SnH6C2OSF2 [P-1] | r²SCAN+rVV10 | B0: 13 GPa
FeZnBi2O6 [R3] | r²SCAN+U | B0: 118 GPa
NiCuP [F-43m] | r2SCAN | B0: 164 GPa
ZnPdNb [Cmcm] | r2SCAN | B0: 163 GPa